DFT results

1. transition structure for the gas-phase insertion reaction between SiH3CH3 and SiH2 to give CH3SiH2SiH3, singlet-state reaction: ωB97X-D3(BJ) length of the breaking Si–H bond 1.63 angstrom, bond order (Mayer) of the Si–H bond undergoing cleavage 0.50, interatomic distance of the nascent Si-Si bond 2.50 angstrom, MBO of the forming Si–Si bond 0.59, Si-H distance (forming bond) 1.71 angstrom, Mayer bond order of the incipient Si···H bond 0.45
2. gas-phase abstraction from SiHCl3 by OH to form SiCl3 and H2O: ωB97X-D3(BJ) R_Si–H (reacting bond in reactant 1) 1.47 angstrom, MBO(Si–H) for the reacting bond in the first reactant 0.94, Si partial charge in the first reactant (Hirshfeld scheme) 0.35 e
3. intermediate in the aqueous oxidation of the Si-H bond of Si(NH2)3-H (a cluster model of hydrogen-rich nitride or polysilazane) by peracetic acid, 3 further explicit waters, etchant at 1 mol/L, multistep oxidation; at this point: adduct: B3LYP-D4/C-PCM internuclear distance of the scissile Si–H bond to the leaving group 1.489 angstrom, new Si–O bond length 1.819 angstrom, angle between the newly formed bond and the leaving-group bond 84 °
4. first transition state in the aqueous cleavage of the Si-H bond of SiH(SiH3)2-H (a cluster model of silicon) by water (helped by F⁻), 3 further explicit waters, etchant at 1 mol/L, associative path; at this point: Si-O forms and 2 H transfers: B3LYP-D4/C-PCM internuclear distance of the scissile Si–H bond to the leaving group 1.558 angstrom, imag. freq. (abs. value) 283 cm⁻¹, Si-O distance (forming bond) 2.141 angstrom, entering group–reaction centre–leaving group angle 178 °
5. the second transition state in the aqueous oxidation of the Si-H bond of Si(GeH3)(SiH3)(OH)-H (a cluster model of SiGe) by H2O2, 3 further explicit waters, etchant at 1 mol/L, multistep oxidation; at this point: H-O forms, Si-H breaks, O-O breaks and H transfer: B3LYP-D4/C-PCM internuclear distance of the scissile Si–H bond to the leaving group 1.605 angstrom, imag. freq. (abs. value) 586 cm⁻¹
6. intermediate in the aqueous cleavage of the Si-H bond of SiH2(GeH3)-H (a cluster model of SiGe) by HF, 3 further explicit waters, etchant at 1 mol/L, associative path; at this point: adduct: B3LYP-D4/C-PCM internuclear distance of the scissile Si–H bond to the leaving group 1.493 angstrom, new Si–F bond length 1.862 angstrom, angle between the newly formed bond and the leaving-group bond 88 °
7. transition state of the gas-phase silylation SiHCl3 + SiHCl3 → Si2Cl6 + H2, singlet-state reaction: ωB97X-D3(BJ) Si-H distance (shorter breaking bond) 1.68 Å, Si-H Mayer bond order (shorter breaking bond) 0.45, Si-H distance (longer breaking bond) 1.92 Å, Si-H Mayer bond order (longer breaking bond) 0.20, interatomic distance of the nascent Si-Si bond 2.58 angstrom, MBO of the forming Si–Si bond 0.60
8. first transition state in the aqueous cleavage of the Si-H bond of Si(SiH3)(NH2)(OH)-H (a cluster model of silicon with nitrogen) by OH⁻, 3 further explicit waters, etchant at 1 mol/L, associative path; at this point: Si-O forms and H transfer: B3LYP-D4/C-PCM internuclear distance of the scissile Si–H bond to the leaving group 1.503 angstrom, imag. freq. (abs. value) 142 cm⁻¹, Si-O distance (forming bond) 2.471 angstrom, entering group–reaction centre–leaving group angle 176 °
9. first intermediate in the aqueous cleavage of the Si-H bond of Si(GeH3)2(OH)-H (a cluster model of SiGe) by OH⁻, 3 further explicit waters, etchant at 1 mol/L, associative path; at this point: adduct: B3LYP-D4/C-PCM internuclear distance of the scissile Si–H bond to the leaving group 1.498 angstrom
10. second transition state in the aqueous cleavage of the Si-H bond of Si(OSiH3)(SiH3)(OH)-H (a cluster model of silicon with oxygen) by OH⁻, 3 further explicit waters, etchant at 1 mol/L, associative path; at this point: Si-H breaks: B3LYP-D4/C-PCM internuclear distance of the scissile Si–H bond to the leaving group 2.183 angstrom, imag. freq. (abs. value) 253 cm⁻¹
11. intermediate species in the gas-phase formation of CH3SiH(CH3)SiH3 from SiH2(CH3)2 and SiH2 via insertion, on the singlet surface, new bonds made with the old ones still present: ωB97X-D3(BJ) interatomic distance R(Si-H) for the bond cleaved during the reaction 2.04 angstrom, MBO(Si–H) for the bond broken during the reaction 0.19, interatomic distance for the Si-Si bond made in the reaction 2.47 angstrom, Si–Si Mayer bond order (bond formed in the reaction) 0.63, Si-H internuclear distance for the bond formed in going from reactants to products 1.54 angstrom, MBO(Si–H) for the bond formed during the reaction 0.75
12. first transition state in the aqueous cleavage of the Si-H bond of Si(OSiH3)3-H (a cluster model of silicon's native oxide) by NH2O⁻, 3 further explicit waters, etchant at 1 mol/L, associative path; at this point: Si-O forms: B3LYP-D4/C-PCM internuclear distance of the scissile Si–H bond to the leaving group 1.460 angstrom, imag. freq. (abs. value) 44 cm⁻¹, Si-O distance (forming bond) 2.778 angstrom, entering group–reaction centre–leaving group angle 68 °
13. intermediate in the aqueous cleavage of the Si-H bond of Si(GeH3)2(OH)-H (a cluster model of SiGe) by HF2⁻, 3 further explicit waters, etchant at 1 mol/L, associative path; at this point: adduct: B3LYP-D4/C-PCM internuclear distance of the scissile Si–H bond to the leaving group 1.486 angstrom, new Si–F bond length 1.785 angstrom, angle between the newly formed bond and the leaving-group bond 90 °
14. gas-phase oxidative addition Rh(EtCp)(CO) + SiH4 → RhH(EtCp)(SiH3)(CO): ωB97X-D3(BJ) internuclear distance R(Si-H) of the ruptured bond in the reaction product 2.34 angstrom, residual Si···H Mayer bond order in the product after cleavage of that bond 0.12, d(Rh–Si) of the new bond in the product 2.31 angstrom, Mayer bond order of the product's new rhodium–silicon bond 0.88, d(Rh–H) of the new bond in the product 1.56 angstrom, Mayer bond order of the product's new rhodium–hydrogen bond 0.80
15. gas-phase formation of SiCl4 and SiH3Cl from SiHCl3 and SiH2Cl2 via ligand exchange: ωB97X-D3(BJ) R_Si–H (reacting bond in reactant 1) 1.47 angstrom, MBO(Si–H) for the reacting bond in the first reactant 0.94, Si partial charge in the first reactant (Hirshfeld scheme) 0.35 e, reacting Si-Cl bond distance in reactant 2 2.04 angstrom, MBO of the reacting Si–Cl bond in reactant 2 1.18, silicon partial charge in reactant 2 (Hirshfeld scheme) 0.35 e
16. first transition state in the aqueous oxidation of the Si-H bond of Si(OSiH3)3-H (a cluster model of silicon's native oxide) by HOCl, 3 further explicit waters, etchant at 1 mol/L, multistep oxidation; at this point: Si-O forms and H transfer: B3LYP-D4/C-PCM internuclear distance of the scissile Si–H bond to the leaving group 1.469 angstrom, imag. freq. (abs. value) 345 cm⁻¹, Si-O distance (forming bond) 2.122 angstrom, entering group–reaction centre–leaving group angle 80 °